crystal & symmetry & theory & atomic volume [Å³/atom] \\
\hline
Co$_4$NiTi & F$\bar{4}$3m & EAM (force field) & 12.5 \\
Ca$_3$BaSi$_8$ & R32 & r²SCAN & 22.5 \\